Simulation summary

With r2SCAN, we obtain for a film of ScGe on ZnO(0001) an areal energy density of the interface of -5.19 J/m^2.
Calculations on HfPd3 on CdSe(0001) with r2SCAN yield an areal energy density of the interface of 0.85 J/m^2.
Calculations on a film of Au on AlN(000-1) with r2SCAN yield an areal energy density of the interface of 1.77 J/m^2.
Calculations on a film of RhPb on AlGaAs2(110) with r2SCAN yield an areal energy density of the interface of 0.66 J/m^2.
With r2SCAN, we obtain for a film of Tm on CdTe(001) an areal energy density of the interface of -2.06 J/m^2.
Calculations on a film of HfGe on InAlAs2(110) with r2SCAN yield an areal energy density of the interface of 0.96 J/m^2.
Calculations on VRh3 on InGaP2(001) with r2SCAN yield an areal energy density of the interface of -0.09 J/m^2.
With r2SCAN, we obtain for V2Ga5 on 6H-SiC(000-1) an areal energy density of the interface of 1.72 J/m^2.
With r2SCAN, we obtain for a film of NbPtSi on ZnO(000-1) an areal energy density of the interface of 1.44 J/m^2.
With r2SCAN, we obtain for a film of HfN on GaSb(110) an areal energy density of the interface of 1.13 J/m^2.
Calculations on a film of In on In2AsP(110) with r2SCAN yield an areal energy density of the interface of 0.40 J/m^2.
With r2SCAN, we obtain for a film of Pt5Ga3 on O-terminated diamond(110) an areal energy density of the interface of 1.47 J/m^2.
Calculations on TaPd2 on BeTe(001) with r2SCAN yield an areal energy density of the interface of 1.04 J/m^2.
With r2SCAN, we obtain for Ag on BP(001) an areal energy density of the interface of 1.20 J/m^2.
Calculations on a film of YSi on InGaAs2(001) with r2SCAN yield an areal energy density of the interface of -0.18 J/m^2.
Calculations on a film of Ru2Si on AlN(10-10) with r2SCAN yield an areal energy density of the interface of 2.12 J/m^2.
With r2SCAN, we obtain for a film of CaAg on GaAs(100) an areal energy density of the interface of -1.36 J/m^2.
Calculations on a film of La2Ni3 on β-Ga2O3(-201) with r2SCAN yield an areal energy density of the interface of -3.64 J/m^2.
Calculations on a film of LaB6 on O-terminated diamond(111) with r2SCAN yield an areal energy density of the interface of -6.52 J/m^2.
With r2SCAN, we obtain for a film of ScPd on O-terminated diamond(100) an areal energy density of the interface of -6.23 J/m^2.
With r2SCAN, we obtain for a film of NbAu2 on AlGaN2(0001) an areal energy density of the interface of 1.51 J/m^2.
With r2SCAN, we obtain for a film of CoSi2 on Si(110), with interfacial Ir an areal energy density of the interface of 0.45 J/m^2.
With r2SCAN, we obtain for a film of Tm on Ga2AsSb(110) an areal energy density of the interface of -3.14 J/m^2.
Calculations on Ti3Pd5 on AlN(10-10) with r2SCAN yield an areal energy density of the interface of 1.91 J/m^2.